Task: estimate the r2SCAN meta-GGA result for half-Heusler LiAlGe.
Answer: mass density 3.33 g/cc and E_coh per atom 3.37 eV/atom

Q: What does r²SCAN+D4 give for TeO2Cl2 (space group Cmce, no. 64)?
A: The mass density is 3.91 g/cc and the energy above the convex hull of competing phases is 73 meV/atom.

Q: What does r²SCAN+rVV10 give for BaPtSe6 (space group R-3, no. 148)?
A: The mass density is 6.70 g/cc, the energy above the convex hull of competing phases is 35 meV/atom and the E_coh per atom is 3.83 eV/atom.

In the lab, Sc2Te3 (hexagonal) shows a density of 5.29 g/cm³ (298 K). In the lab, Sc2Te3 (phase not stated) shows a cohesive energy of 4.38 eV per atom (heats of formation).
Q: What does r²SCAN+rVV10 give for Sc2Te3 (space group R-3c, no. 167) (no spin)?
A: The mass density is 5.22 g/cc and the E_coh per atom is 4.59 eV/atom.

Q: What does r²SCAN+rVV10 give for La3Si2I2 (space group Immm, no. 71)?
A: The mass density is 5.36 g/cc, the energy above the convex hull of competing phases is 49 meV/atom, the E_coh per atom is 4.80 eV/atom and the total density of states (TDOS) at E_F is 0.26 per eV per atom.

Task: estimate the r2SCAN meta-GGA result for ScTaRh2 (space group Fm-3m, no. 225).
Answer: mass density 11.06 g/cc, E_coh per atom 6.37 eV/atom and total density of states (TDOS) at E_F 1.004 per eV per atom

Q: What does r²SCAN+rVV10 give for RbAuTe (space group Pmma, no. 51)?
A: The mass density is 6.41 g/cc, the energy above the convex hull of competing phases is -52 meV/atom and the E_coh per atom is 3.12 eV/atom.

Q: What does r2SCAN meta-GGA give for Ni3InGa2 (space group P6/mmm, no. 191)?
A: The mass density is 8.06 g/cc, the E_coh per atom is 4.02 eV/atom and the total density of states (TDOS) at E_F is 0.446 per eV per atom.

Task: estimate the r2SCAN meta-GGA result for MgPd5As (space group P4/mmm, no. 123).
Answer: mass density 9.52 g/cc, energy above the convex hull of competing phases -58 meV/atom, E_coh per atom 4.11 eV/atom and total density of states (TDOS) at E_F 0.26 per eV per atom

Q: What does r²SCAN+D4 give for GaSbH2Cl2 (space group Imm2, no. 44)?
A: The mass density is 3.01 g/cc and the energy above the convex hull of competing phases is 110 meV/atom.

Q: What does r²SCAN+rVV10 give for TiSn6F16 (space group C2/c)?
A: The mass density is 4.81 g/cc, the energy above the convex hull of competing phases is -14 meV/atom and the E_coh per atom is 4.47 eV/atom.

Q: What does r2SCAN meta-GGA give for zinc-blende PdH?
A: The mass density is 9.53 g/cc, the energy above the convex hull of competing phases is -39 meV/atom and the total density of states (TDOS) at E_F is 0.22 per eV per atom.

Q: What does r2SCAN meta-GGA give for LiYCu2P2 (space group P-3m1, no. 164)?
A: The mass density is 5.27 g/cc, the energy above the convex hull of competing phases is -29 meV/atom, the E_coh per atom is 4.28 eV/atom and the total density of states (TDOS) at E_F is 0.05 per eV per atom.

Experimentally, GeTe (R3m) has a density of 6.2 g/cm³ and a cohesive energy of 589 kJ/mol, or 3.05 eV per atom (heats of formation).
Task: estimate the r²SCAN+rVV10 result for GeTe (space group Cmc2_1, no. 36).
Answer: mass density 5.85 g/cc, energy above the convex hull of competing phases 55 meV/atom and E_coh per atom 3.30 eV/atom

In the lab, Ti4O7 (triclinic, P-1) shows a density of 4.32 g/cm³ (X-ray density) and a cohesive energy of 6.5843 eV per atom (0 K).
Task: estimate the r²SCAN+rVV10 result for Ti4O7 (space group C2/m, no. 12).
Answer: mass density 4.32 g/cc, E_coh per atom 6.88 eV/atom and total density of states (TDOS) at E_F 0.295 per eV per atom

Task: estimate the r²SCAN+rVV10 result for BaPb2F6 (space group I4/mmm).
Answer: mass density 6.89 g/cc, energy above the convex hull of competing phases 15 meV/atom and E_coh per atom 4.65 eV/atom